Computed values

According to r²SCAN+rVV10, the (102) surface of CdAl2SiAs4 (I-4) has a surface energy of 0.84 J/m2. At the r²SCAN level, the (10-10) surface of Ho7Pt3 (P63mc) shows a surface energy of 1.09 J/m2. At the r²SCAN level, Zn4CuBa4Cs2Ge5Si24(103) (#82) shows a surface energy of 0.88 J/m2. At the r²SCAN+rVV10 level, HfGe2Se2(001) (#129) shows a surface energy of 0.20 J/m2. According to r²SCAN, Ni2ZrY(012) (#31) (non-spin-polarized) has a surface energy of 1.56 J/m2. According to r²SCAN+rVV10, silver gallium diselenide(112) (#115) has a surface energy of 0.42 J/m2. According to r²SCAN, YSi4(0001) (#164) has a surface energy of 1.11 J/m2. According to r²SCAN, Al2GaZnSiN5(101) (#4) has a surface energy of 2.10 J/m2. At the r²SCAN+rVV10 level, the (100) surface of CuMg2AlTe4 (Pc) (remark: may be polar) shows a surface energy of 0.54 J/m2. At the r²SCAN+rVV10 level, the (301) surface of SeO2 (P42/mbc) shows a surface energy of 0.43 J/m2. According to r²SCAN, PdY(101) (#62) has a surface energy of 1.24 J/m2. At the GGA-PBEsol level, Zr5As3O(10-11) (#193) shows a surface energy of 1.55 J/m2. At the r²SCAN level, Cu4Ac3Ge4(015) (#71) shows a surface energy of 1.06 J/m2. At the r²SCAN level, gallium orthotantalate(100) (#109) shows a surface energy of 0.95 J/m2. According to r²SCAN, Li6Na2KSb3(031) (#71) has a surface energy of 0.39 J/m2. According to r²SCAN+rVV10, the (21-30) surface of Cs2PtZn (P-3m1) (remark: perhaps lowered by a distortion) has a surface energy of 0.30 J/m2. According to r²SCAN, Ga3IrBa(101) (#74) has a surface energy of 0.73 J/m2. According to r²SCAN+rVV10, Bi3Th5(10-10) (#193) has a surface energy of 1.07 J/m2. According to r²SCAN, Ti9N7(132) (#12) has a surface energy of 1.69 J/m2. According to r²SCAN, the (110) surface of SrAl2ThO6 (P4/mmm) has a surface energy of 1.97 J/m2. At the r²SCAN level, the (100) surface of LaNiInH2 (Amm2) (no spin) shows a surface energy of 0.83 J/m2. According to r²SCAN+rVV10, In7GdSe20(20-1) (#1) has a surface energy of 0.16 J/m2. According to r²SCAN, BeTa4B7(11-22) (#194) has a surface energy of 2.26 J/m2. At the r²SCAN+rVV10 level, BiSr4LiTe3(102) (#62) shows a surface energy of 0.56 J/m2.